Simulation summary

When the (010) surface of NiSi (Pmmn) (16.3 Å film) is calculated with GGA-PBEsol, the electronic density of states near the Fermi level (within about 0.2 eV) is 0.305 states/eV per atom.
When HfZrSiO6 (P1, triclinic) is calculated with WC, the theoretical E_gap is 4.90 eV.
When La3CuGeSe7 (P63, hexagonal) is calculated with PW91 (remark: doubtful: it includes the strain energy of another functional's geometry), the E_f is -1.42 eV atom⁻¹.
We ran GGA-PBEsol on C on the N site (next to 4 Si) in ordered Ge0.5Si2.5N4 (R-3m, rhombohedral) (6.25% C) and found that its theoretical width of the largest electronic gap close to EF is 1.260 eV and its theoretical HOMO-LUMO energy gap ΔEHL is 0.000 eV.
We ran SevenNet-l3i5 (machine-learned potential) on a substitutional Cd atom in rhombohedral elemental antimony (1 in 32) and found that its substitution energy E_sub is 0.08 eV.
We ran r2SCAN meta-GGA on the (100) YCuAsP surface (P4/nmm, tetragonal) (5.7 Å film) (remark: doubtful: it includes the strain energy of another functional's geometry) and found that its E_surf is 1.45 J/m2.
When the (100) surface of TiVO4 (Pmn21) (4.4 Å film) is calculated with r2SCAN meta-GGA, the E_vac − E_CBM is 5.43 eV.
In the lab, CdSnO3 (perovskite) shows a band gap of 3.0 eV. When CdSnO3 (cadmium metastannate) (R32, rhombohedral) is calculated with PBE0, the theoretical width of the largest electronic gap close to EF is 2.867 eV and the theoretical HOMO-LUMO energy gap ΔEHL is 2.867 eV.
We ran PBE+D3(BJ) on Bi on the Sn site (site 3 of 3) in ordered Sn0.75Ge0.25O2 (Pmmm, orthorhombic) (1 in 6) (remark: doubtful: the moment doesn't fit the electron count, so bands are partly filled on this k-mesh) and found that its total spin magnetic moment of the cell is 0.555 μ_B and its highest spin moment of any atom is 0.110 μ_B.
We ran PET-OMAD-S (machine-learned potential) on a free-standing 2D crystal of ZrPtSb2Br2 (Pm, monoclinic) (1 layer) (remark: doubtful: it includes the strain energy of another functional's geometry) and found that its E_f is -0.62 eV atom⁻¹.
When a neutral native Al interstitial in GaAl2As3 (Imm2, orthorhombic) (30-atom cell, from the pure elements) is calculated with GGA-PBEsol, the defect formation energy is 3.04 eV.
When the (010) surface of TaNbP2 (Pc) (14.1 Å film) is calculated with WC (remark: doubtful: it includes the strain energy of another functional's geometry), the E_surf is 2.66 J/m2.